Simulation summary

Compound & Theory & Result \\
\hline
fourfold vacancy beside Mg in polar HfO2 at Δμ(O) = −3 eV & our DFT code (r2SCAN, Freysoldt) & energy depth of the first captured electron 1.71 eV; optical trap depth E$_{opt}$ for the first electron 2.83 eV; defect correlation energy U 0.350 eV; binding energy E$_{bind}$ 1.21 eV \\
F–Ge pair in ZrO$_{2}$ with F on a 3-fold site for Δμ(O) = −3.7 eV & VASP (PBEsol, Makov-Payne) & energy depth of the first captured electron 1.07 eV; optical trap depth E$_{opt}$ for the first electron 2.36 eV; binding energy E$_{bind}$ 0.0953 eV \\
fourfold vacancy beside Ti and Al in Y2O3 at Δμ(O) = −2 eV & our DFT code (r2SCAN, Freysoldt) & energy depth of the first captured electron 1.98 eV; defect correlation energy U 0.494 eV \\